[PBE+D3] Bi₂Te₂Se, atomically thin sheet (remark: doubtful): electron affinity (EA) = 4.42 eV
[DFT (PBE)] Mo₃S₄Se₂, atomically thin sheet: electron affinity (EA) = 3.92 eV